Calculated properties

Formula; Space group; Case; Functional; Result; expt.
B2 PdCu; Pm-3m; +3% biaxial strain in the (110) plane, other dimensions held; DFT-PBE; "average v_F 3.756 10⁵ m/s; energy difference ΔE with respect to the unstrained lattice 21.57 meV/atom"; -
rocksalt KF; -; +1.5% biaxial strain in the (001) plane; PBE0@PBE; calculated E_g^dir 9.048 eV; unstrained KF (rocksalt, Fm-3m): band gap = 10.7 eV